Within r²SCAN, InPt3 (space group I4/mmm) is found to have an optical absorption per unit volume of a small spherical particle in water between 400 and 700 nm of 14 μm²/μm³ and an optical absorption per unit volume of a small spherical particle in water between 700 and 1350 nm of 3.1 μm²/μm³.
Within r²SCAN, HfAgZn (space group P-6m2) is found to have an optical absorption per unit volume of a small spherical particle in water between 400 and 700 nm of 15 μm²/μm³ and an optical absorption per unit volume of a small spherical particle in water between 700 and 1350 nm of 4.3 μm²/μm³.